Computed values

PBEsol predicts that Zr4Cu4AlGa3 (P-43m) has an E_f of -0.39 eV/atom.

MACE-MPA-0 (machine-learned potential) gives Ru2Rh2Co5Pt (C2/m) an E_f of 0.10 eV/atom.

PET-MAD-S 1.6 (machine-learned potential) gives Au3InSb2 (I4/mmm) an E_f of -0.04 eV/atom.

SevenNet-0 (machine-learned potential) predicts that CeOs2Si2 (I4/mmm) has an E_f of -0.74 eV/atom.

SCAN predicts that a 2D sheet of In2SiS2Se (P-1) (layer number N = 1) (remark: doubtful: it includes the strain energy of another functional's geometry) has an E_f of -0.50 eV/atom.

MS0 gives Ta6PdRhPt4 (I4/mmm) an E_f of -0.66 eV/atom.

PBEsol gives Sr2MnPt3Si4 (P-4m2) an E_f of -0.81 eV/atom.

PBEsol predicts that Ga2PSb (I-42d) has an E_f of -0.24 eV/atom.